At the DFT-PBEsol level, a (10-11)-oriented slab of aluminum diboride (thickness: approx. 10 Å) shows a density of states within about 0.2 eV of the Fermi energy of 0.099 states/eV per atom.